First-principles data

MACE-MPA-0 (machine-learned potential) run on wurtzite-stannite SnZnCu2S4, Ag_Zn defect, 1 out of 4 finished: substitution energy E_sub = 1.3 eV